We ran r2SCAN on polar orthorhombic (Pca21) HfO2 with Sn on 6.25% of the cation sites ((001) growth plane, -2% biaxial strain, disorder represented by a single quasi-random Hf30Sn2O64 supercell) (remark: not checked against measurements) and found that its lattice constant a is 5.150 Å, its lattice constant b is 4.927 Å and its lattice constant c is 5.124 Å.

We ran r2SCAN+rVV10 on the reaction BH* → B* + H* (decomposition of an adsorbed fragment; the group's H moves to a surface Si atom that is two bonds from its site) bridging the two atoms of one dimer (Si and Si) on otherwise uncovered silicon (001) surface with 2×1 periodicity (2.36 nm² supercell) and found that its zero-point correction to the activation barrier is -0.10 eV and its zero-point correction to the reaction energy is -0.03 eV.

We ran r2SCAN+rVV10 on S-site Te in free-standing 2H-MoS2 single layer and found that its most stable charge with Fermi level in mid gap is 0.00 e.

When ZrO2:(Gd,F) in the polar Pca2₁ phase, 3.12% cation-site Gd and 1.56% anion-site F (fully relaxed Zr31GdO63F supercell, one special quasi-random structure) is calculated with r2SCAN, the mean static permittivity (at fixed strain) is 25.7, the static permittivity along the long axis a (at fixed strain) is 21.7, the static permittivity along b (at fixed strain) is 27.7 and the static permittivity along the polar axis c (at fixed strain) is 27.7.

When the gas-phase reaction TaCl4(NHiPr) → TaCl4 + NHiPr is calculated with a collision-limit estimate on ωB97M-V//PBE0-D3(BJ) (remark: not checked against measurements), the log10 of an upper bound on the high-pressure rate constant in s⁻¹ (200 °C) is -16.4, the log10 of an upper bound on the high-pressure rate constant in s⁻¹ (300 °C) is -10.0 and the log10 of an upper bound on the high-pressure rate constant in s⁻¹ (400 °C) is -5.6.

When the reaction CF3C2H4SH → C3H4F3S* + H* (by S-H scission, opening one of the surface's Si-O bonds) on methylated amorphous SiO2 with 2.8 Si-CH3/nm² and 1.4 OH/nm² (model of SiOCH) (surface cell area 1.45 nm²) is calculated with rev-vdW-DF2//r2SCAN+rVV10 (remark: not checked against measurements; one patch of a glass that a learned potential made; the slab may have a lower form), the reaction energy (from the separated reactants to the adsorbed products) is 0.39 eV.

We ran scalar-relativistic Hartree-Fock on a free pair of neutral vanadium and zirconium atoms (head-on approach along the lowest potential curve found, at the stated c.m. energy) (remark: not checked against measurements) and found that its distance of closest approach (at 3000 eV) is 0.3979 Å.

When the reaction Mo(PhEt)* → Mo(cyclo[C(CHCH3)CHCHCHCHCH])* + H* on Mo(110) (PhEt: ethylbenzene) is calculated with harmonic transition-state theory on RPBE//rev-vdW-DF2, the log10 of the forward rate constant in s⁻¹ (200 °C) is 6.2, the log10 of the forward rate constant in s⁻¹ (300 °C) is 7.3, the log10 of the forward rate constant in s⁻¹ (400 °C) is 8.1 and the log10 of the backward rate constant in s⁻¹ (300 °C, per site at unit coverages) is 5.8.

We ran HSE06 ΔSCF on r2SCAN geometries on the Al–Ga complex (Al_Ga–Ga_i) in β-Ga2O3 (charge +1, on the Ga site with 4 O at 1.84 to 1.87 Å, atom: Al with 4 O at 1.72 to 1.83 Å and 1 Ga at 2.60 Å, part of the defect) (remark: such values missed their lab check, which had only other elements) and found that its core-level Al 2p binding-energy shift (relative to Al on Ga's site at charge 0) is 0.04 eV.

When gaseous TeH(vinyl) (name: hydrido(vinyl)tellurium) is calculated with ωB97M-V//ωB97X-D3(BJ) (remark: not checked against measurements), the vertical ionization energy is 8.31 eV and the adiabatic ionization energy is 8.17 eV.

We ran binary-encounter-Bethe (BEB) theory on Hartree-Fock orbitals with an ωB97M-V threshold on gaseous TiCl3(OAc) (name: (acetato)trichlorotitanium) (remark: not checked against measurements; Hartree-Fock's electronic state may differ from DFT's) and found that its electron-impact ionization rate coefficient (Maxwellian electrons, kT = 2 eV) is 1.9e-16 m³/s, its electron-impact ionization rate coefficient (Maxwellian electrons, kT = 3 eV) is 2.1e-15 m³/s, its electron-impact ionization rate coefficient (Maxwellian electrons, kT = 5 eV) is 1.7e-14 m³/s and its electron-impact ionization rate coefficient (Maxwellian electrons, kT = 10 eV) is 1.1e-13 m³/s.

We ran PBEsol ΔSCF on r2SCAN+rVV10 geometries on an O atom (bonded to H and C; accepting an H bond from O, donating an H bond to O) of intact adsorbed acetylacetone (enol) on am-Al2O3 with a surface OH concentration of 7.2 per nm² (at a coverage of 0.90/nm²) (remark: not checked against measurements; one small patch, and a learned potential made the glass; the surface is metastable, as it has a lower form) and found that its core-level O 1s binding-energy shift (relative to O bonded to H and C in gaseous Hacac) is 0.49 eV.

When a Pd dopant on a C site (PdC) in 3C-CSi (#216) (charge state +2) is calculated with HSE06 (partly with r2SCAN force constants) + T-matrix (remark: not checked against measurements; the defect's scattering is probably a little low; a weak resonance can come from the cell's size; from a small supercell, whose images affect the defect strongly), the resonant phonon-scattering frequency is 2.2 THz.

We ran rev-vdW-DF2//r2SCAN+rVV10 on the reaction Sn* + 4 F* + Al(CH3)3(g) → Sn vacancy + SnF3(CH3)(g) + AlF(CH3)2(g) at a top Sn atom (originally bonded to 6 F) on (001) surface of SnF4 (1.65 nm² supercell) (remark: r2SCAN+rVV10 missed its lab check on which materials etch) and found that its overall reaction energy per atom removed is 1.39 eV.

We ran optB88-vdW//rev-vdW-DF2 on CH3C(CH)CH2 on the Al-terminated (100) surface of RuAl (remark: the same calculation in rev-vdW-DF2 missed its lab check) and found that its formation energy (against CH4(g) and H2(g)) is 3.21 eV.

When a Ga atom (bonded to 4 O at 1.83 to 1.88 Å) in melt-quenched amorphous InGaZnO4 (quench rate 3 K/ps) (quenched structure 2, no defects) is calculated with r2SCAN (remark: such values missed their lab check; a learned potential made the glass), the quadrupole coupling C_Q of ⁷¹Ga is 22.9 MHz and the field-gradient asymmetry η is 0.16.

We ran scalar-relativistic PBE0 on a free pair of neutral hydrogen and arsenic atoms (pair energy minus the sum of the isolated-atom energies, lowest state found) (remark: not checked against measurements) and found that its interaction energy (0.6 Å apart) is 45.92 eV, its interaction energy (0.7 Å apart) is 27.00 eV, its interaction energy (0.8 Å apart) is 15.22 eV, its interaction energy (0.9 Å apart) is 7.836 eV, its interaction energy (1 Å apart) is 3.234 eV and its interaction energy (1.1 Å apart) is 0.409 eV.

When gaseous MoCl4(PMe3)2 is calculated with PBE0-D3(BJ), the dipole moment is 0.33 D, the HOMO energy is -6.43 eV, the calculated HOMO-LUMO gap is 2.91 eV, the zero-point energy is 616.1 kJ/mol, the standard entropy at 298 K is 678 J/(mol K) and the harmonic wavenumber of the strongest infrared band is 971 cm-1.

We ran r2SCAN on 3C-SiC (space group F-43m) doped with 1.5×10²¹ cm⁻³ Bi occupying 3.12% of the C sites (periodic neutral impurities, r2SCAN lattice of the undoped host, spin-orbit coupling neglected) (remark: not checked against measurements) and found that its shift of the conduction band edge on doping (aligned at the host's cores) is -0.127 eV, its spectral weight kept by the conduction band edge is 96 % and its share of the conduction band edge on Bi is 3.5 %.

We ran r2SCAN on an O atom (bonded to 3 In; 3.98 Å from the defect) at interstitial H (charge -1; as H on metal; nearest metals Zn at 1.7 Å, Ga at 1.7 Å, Zn at 2.8 Å, Zn at 2.9 Å and Ga at 3.1 Å) in amorphous InGaZnO_x (In/Ga/Zn molar ratio 5/1/3) (remark: such values missed their lab check; a learned potential made the glass; usually not the lowest form at this charge; includes a lasting rearrangement of the glass) and found that its quadrupole coupling C_Q of ¹⁷O is -4.16 MHz and its field-gradient asymmetry η is 0.82.

We ran PBEsol on randomly distributed substitutional O on C sites in CTi (#225) (concentration 12% on the carbon sublattice, 5.8 per 100 sites overall) and found that its density is 5.06 g/cm³ and its volume change from the perfect crystal with as many sites (uncertain by 0.5 points or more) is -0.2 %.

When the N–Si complex (NGe–SiGe) in diamond-cubic Ge (#227) (at the measured lattice, charge +1, C3v symmetry, local vibrational mode: the highest of 4, shared by the defect's N and Si) is calculated with PBEsol, the harmonic wavenumber (64-site cell, one k-point) is 482 cm-1.

When the reaction 1/2 H2(g) → H(surface) on NiAl(110) slab, initially bare, with H surface coverage of 1.1 atoms per square nanometre (0.92 nm² supercell) is calculated with r2SCAN+rVV10 (remark: this method missed its lab check), the mean reaction energy (from zero up to this coverage) is -0.44 eV.

We ran CCSD(T)//ωB97X-D3(BJ) on gas-phase negative ion formation via e⁻ + MoO2Cl → MoOCl + O⁻ (remark: not checked against measurements; some of this molecule's thresholds have a large triples correction) and found that its thermochemical threshold energy at 0 K is 4.93 eV.

We ran r2SCAN on an interstitial copper atom at a (110)-oriented antiphase boundary in InP (#216) (after shear displacement parallel to the boundary plane, starting from the ideal structure, defect charge q = +1) (remark: not checked against measurements; the reference site may not be converged) and found that its segregation energy (on the lowest site in the fault, negative if bound) is 0.003 eV and its segregation energy (on the lowest site near the fault, negative if bound) is -0.004 eV.

We ran r2SCAN+rVV10 on Ruddlesden-Popper Sr2ZrO4 ((001) film at -2% biaxial strain, space group Pbca) (remark: not checked against measurements) and found that its share of O in the valence band edge is 0.94, its share of Zr in the conduction band edge is 0.82, its share of Sr in the conduction band edge is 0.13 and its share of O in the conduction band edge is 0.05.

We ran harmonic transition-state theory on r2SCAN+rVV10//rev-vdW-DF2 on the reaction CoI2* → CoI* + I* on Al/Co-terminated CoAl(110) (remark: the same calculation in rev-vdW-DF2 missed its lab check on barriers; the energy of spin polarization is rev-vdW-DF2's; the program warned about an electronic state; may be too high, as its change with spin is borrowed; the slab's lower magnetic state isn't used) and found that its log10 of the backward rate constant in s⁻¹ (300 °C, per site at unit coverages) is 7.0.

When the loss of Cl from Al(CH3CH(CH2)CH3)Cl* to form Al(CH3CH(CH2)CH3)* and Cl* on the mixed Al/Ir termination of IrAl(110) is calculated with RPBE//rev-vdW-DF2 (remark: this method puts whole depositions too far uphill), the reaction energy (each species adsorbed separately) is 0.10 eV.

When the reaction of adsorbed Al(CH3) with adsorbed H to form adsorbed Al and adsorbed CH4 on Rh(211) is calculated with rev-vdW-DF2 (remark: this method missed its lab check), the activation barrier from the separately adsorbed reactants is 1.17 eV.

When a substrate-free layer, 1.73 nm thick, parallel to the (0001) plane of Os (#194) (8 ML, T = 300 K, I ∥ [11-20]) is calculated with PBEsol + non-self-consistent spin-orbit coupling on rescaled r2SCAN geometries (remark: not checked against measurements), the ballistic conductance per width is 28.6 G₀/nm, the ballistic conductance per cross-sectional area is 1.29 ×10¹⁵ S/m², the ratio to the bulk's ballistic conductance per area is 1.14 and the ratio to the bulk's conductivity (at the same constant relaxation time) is 1.01.

When the reaction Ru(tmm)(CO)3 → C7H5O3Ru* + H* (by C-H scission; Ru(tmm)(CO)3 = tricarbonyl(trimethylenemethane)ruthenium) at a full inhibitor layer of pivalic acid (bound by tBuCOOH → C5H9O2* + ½ H2; 3.8 per nm²) on bare ruthenium(0001) (surface cell area 1.57 nm²) is calculated with rev-vdW-DF2//r2SCAN+rVV10 (remark: not checked against measurements; the inhibitors move aside, over an unknown barrier), the reaction energy (from the separated reactants to the adsorbed products) is 0.35 eV.

We ran HSE06 on an interstitial Al atom (Al_i) in anatase (O2Ti) (using elemental reference phases for the atomic chemical potentials) (remark: a lower state may be missing; not checked against measurements) and found that its formation energy with Fermi level in mid gap is -7.31 eV, its most stable charge with Fermi level in mid gap is 3 e and its formation energy with Fermi level at valence band top (charge +3) is -12.84 eV.